First-principles data

FMnP (P-1); DFT-r2SCAN; mean phonon frequency: 231 cm-1; Debye temperature of the mean phonon frequency: 442 K; widest phonon gap: 33 cm-1; zero point energy: 42.9 meV/atom; isochoric specific heat at 298 K: 0.635 J/(g K)
GaIrS3 (P21/m); r2SCAN+rVV10; mean phonon frequency (Ga): 171 cm-1; mean phonon frequency (Ir): 155 cm-1; mean phonon frequency (S): 297 cm-1
PtCrSnO6 (P42nm); DFT-r2SCAN; mean phonon frequency (Pt): 206 cm-1; mean phonon frequency (Cr): 320 cm-1; mean phonon frequency (Sn): 207 cm-1; mean phonon frequency (O): 483 cm-1
F6In2MgV (Fm-3m); r2SCAN+U; mean phonon frequency (Mg): 322 cm-1; mean phonon frequency (In): 59 cm-1; mean phonon frequency (V): 245 cm-1; mean phonon frequency (F): 230 cm-1
Gd3Cu3Sb4 (I-43d); DFT-r2SCAN; mean phonon frequency (Gd): 95 cm-1; mean phonon frequency (Cu): 150 cm-1; mean phonon frequency (Sb): 123 cm-1
NbNi2ScSn2 (R3m); DFT-r2SCAN; mean phonon frequency (Sc): 224 cm-1; mean phonon frequency (Nb): 182 cm-1; mean phonon frequency (Ni): 207 cm-1; mean phonon frequency (Sn): 149 cm-1
CuAu-ordered GaSb0.5As0.5 (P-4m2); r2SCAN+rVV10; mean phonon frequency (Ga): 169 cm-1; mean phonon frequency (Sb): 138 cm-1; mean phonon frequency (As): 176 cm-1
CdCu2GeS4 (I-42m); DFT-r2SCAN; mean phonon frequency (Cu): 112 cm-1; mean phonon frequency (Cd): 97 cm-1; mean phonon frequency (Ge): 203 cm-1; mean phonon frequency (S): 269 cm-1
CoFe4O8Zn (F-43m); r2SCAN+U; mean phonon frequency (Zn): 184 cm-1; mean phonon frequency (Co): 210 cm-1; mean phonon frequency (Fe): 249 cm-1; mean phonon frequency (O): 444 cm-1
Cl2O7Pr2Ta2 (C2/m); DFT-r2SCAN; mean phonon frequency (Pr): 142 cm-1; mean phonon frequency (Ta): 185 cm-1; mean phonon frequency (O): 435 cm-1; mean phonon frequency (Cl): 194 cm-1
ZnMn2SnO6 (R3); r2SCAN+U; mean phonon frequency (Zn): 158 cm-1; mean phonon frequency (Mn): 271 cm-1; mean phonon frequency (Sn): 206 cm-1; mean phonon frequency (O): 431 cm-1
pilsenite (Bi4Te3); r2SCAN+rVV10; mean phonon frequency: 79 cm-1; Debye temperature of the mean phonon frequency: 151 K; widest phonon gap: 0 cm-1; zero point energy: 14.7 meV/atom; isochoric specific heat at 298 K: 0.141 J/(g K)
BaLa(BO3)2 (C2/c); DFT-r2SCAN; mean phonon frequency: 426 cm-1; Debye temperature of the mean phonon frequency: 818 K; widest phonon gap: 250 cm-1; zero point energy: 79.3 meV/atom; isochoric specific heat at 298 K: 0.451 J/(g K)
Al7Mg5O16 (P2/m); DFT-r2SCAN; mean phonon frequency: 443 cm-1; Debye temperature of the mean phonon frequency: 849 K; widest phonon gap: 12 cm-1; zero point energy: 82.3 meV/atom; isochoric specific heat at 298 K: 0.847 J/(g K)
LaRh2Si2 (I4/mmm); DFT-r2SCAN; mean phonon frequency (La): 114 cm-1; mean phonon frequency (Rh): 172 cm-1; mean phonon frequency (Si): 299 cm-1
ordered Ba0.75Sr0.25O (Cmmm); DFT-r2SCAN; mean phonon frequency (Ba): 98 cm-1; mean phonon frequency (Sr): 120 cm-1; mean phonon frequency (O): 239 cm-1
Cl2Tl (I41/a); r2SCAN+rVV10; mean phonon frequency (Tl): 60 cm-1; mean phonon frequency (Cl): 142 cm-1
AsFeP (Pmn21); DFT-r2SCAN; mean phonon frequency (Fe): 289 cm-1; mean phonon frequency (As): 211 cm-1; mean phonon frequency (P): 344 cm-1
GaTaO4 (Cmmm); DFT-r2SCAN; mean phonon frequency (Ga): 219 cm-1; mean phonon frequency (Ta): 173 cm-1; mean phonon frequency (O): 470 cm-1
O6S2Sn (P21/c); DFT-r2SCAN; mean phonon frequency (Sn): 199 cm-1; mean phonon frequency (S): 496 cm-1; mean phonon frequency (O): 460 cm-1
BaCoN3 (C2/m); DFT-r2SCAN; mean phonon frequency (Ba): 91 cm-1; mean phonon frequency (Co): 266 cm-1; mean phonon frequency (N): 544 cm-1
CsGa3(SeO3)2F6 (P63mc); DFT-r2SCAN; mean phonon frequency (Cs): 53 cm-1; mean phonon frequency (Ga): 246 cm-1; mean phonon frequency (Se): 273 cm-1; mean phonon frequency (O): 459 cm-1; mean phonon frequency (F): 307 cm-1
CGa2Mo2 (P63/mmc); DFT-r2SCAN; mean phonon frequency (Mo): 211 cm-1; mean phonon frequency (Ga): 143 cm-1; mean phonon frequency (C): 583 cm-1
CuO6P2 (C2/c); DFT-r2SCAN; mean phonon frequency (Cu): 204 cm-1; mean phonon frequency (P): 639 cm-1; mean phonon frequency (O): 533 cm-1
AlO4V (Cmcm); DFT-r2SCAN; mean phonon frequency (Al): 384 cm-1; mean phonon frequency (V): 427 cm-1; mean phonon frequency (O): 489 cm-1
B3 OZn; DFT-r2SCAN; mean phonon frequency (Zn): 184 cm-1; mean phonon frequency (O): 453 cm-1
Li6O7Pb2 (P-1); DFT-r2SCAN; mean phonon frequency (Li): 386 cm-1; mean phonon frequency (Pb): 135 cm-1; mean phonon frequency (O): 369 cm-1
CoIrO8Sc2 (Cmmm); r2SCAN+U; mean phonon frequency (Co): 217 cm-1; mean phonon frequency (Sc): 252 cm-1; mean phonon frequency (Ir): 213 cm-1; mean phonon frequency (O): 427 cm-1
O8Ru2Sr (R-3); DFT-r2SCAN; mean phonon frequency: 336 cm-1; Debye temperature of the mean phonon frequency: 645 K; widest phonon gap: 441 cm-1; zero point energy: 62.5 meV/atom; isochoric specific heat at 298 K: 0.510 J/(g K)
K2Te3 (Pnma); r2SCAN+rVV10; mean phonon frequency (K): 103 cm-1; mean phonon frequency (Te): 81 cm-1
FeC2O4·2H2O (C2/c); r2SCAN+U+rVV10; mean phonon frequency (Fe): 199 cm-1; mean phonon frequency (H): 1691 cm-1; mean phonon frequency (C): 966 cm-1; mean phonon frequency (O): 483 cm-1
Y3SbO3 (C2/m); DFT-r2SCAN; mean phonon frequency (Y): 168 cm-1; mean phonon frequency (Sb): 108 cm-1; mean phonon frequency (O): 380 cm-1